Q: What does r2SCAN meta-GGA give for the (101) surface of Fe13Co3 [P4/mmm]?
A: The surface energy is 2.6 J/m².

Q: What does r2SCAN meta-GGA give for ScPd15Cu4 [P4/mmm]?
A: The bulk modulus is 174 GPa.

Task: estimate the r2SCAN meta-GGA result for the (01-12) facet of Ca3MoO6 [#148].
Answer: surface energy 1.1 J/m²

Task: estimate the a learned potential, on slabs that it relaxed and DFT didn't result for Hf2CoCuGe2 [Pmc21].
Answer: mean surface energy of the equilibrium shape, from slabs that a learned potential relaxed and DFT didn't 2.178 J/m², share of the equilibrium shape on its main form of face, from slabs that a learned potential relaxed and DFT didn't 24 %, flatness of the equilibrium shape, from slabs that a learned potential relaxed and DFT didn't 1.03, elongation of the equilibrium shape, from slabs that a learned potential relaxed and DFT didn't 1.01 and sphericity of the equilibrium shape, from slabs that a learned potential relaxed and DFT didn't 0.96

Task: estimate the r2SCAN meta-GGA result for an oxygen interstitial (O_i) in Ti3RhN [#63].
Answer: binding energy of one added O atom 3.35 eV, volume that one added O atom takes up 5.5 Å³ and change of the cell's net moment with one O atom added 0.00 μB

Q: What does TASK give for Cd4OF6 [P42/nmc]?
A: The theoretical band gap is 3.9 eV.

Q: What does r2SCAN+rVV10 give for Ba3Co(CN)3 [#176]?
A: The formation energy is -0.8 eV per atom.

Task: estimate the RPBE result for the (010) facet of Cu8As [#63] (remark: on the Cu side of (010), next to Cu).
Answer: barrier to splitting adsorbed O2 in RPBE 0.13 eV and energy of O2's fragments side by side in RPBE -2.72 eV